DFT results

r2SCAN+rVV10 gives an m-phase (P21/c) Hf0.5Zr0.5O2(001) capacitor with W(110) top and bottom electrodes shorted together (8 cation planes thick, ordered alloy, clamped to the polar phase's lattice, twofold axis a along the polar phase's long axis, bcc W strained to fit the film, abrupt single-domain model, at the narrower of its two interfaces) (remark: not checked against measurements; the film reconstructed here) a surface density of contacts between the film's Zr and the electrode's W of 13.9 per nm², a min. contact length (film Zr to electrode W) of 2.98 angstrom and an avg. contact length, film Zr to electrode W of 3.47 angstrom.